Calculated properties

vdW-DF predicts that W3V (space group #123) has a calculated band gap of 0.00 eV.
hybrid DFT (HSE06) gives V3Au5 (space group #38) a calculated band gap of 0.00 eV.